Calculated properties

monoclinic HfO2 (P21/c), S on O's site next to a vacancy of Hf, charge -1, spin 1/2, on the O site with 3 Hf at a mean 2.08 Å, about C1 symmetry, nucleus: Hf with 6 O at 1.96 to 2.24 Å and 1 S at 2.77 Å, 2.77 Å from the atom with the most spin | DD-PBE0 on HSE06 geometries (remark: this charge is never the stable one) | net spin on the atom (in its Voronoi cell) 0.000 electrons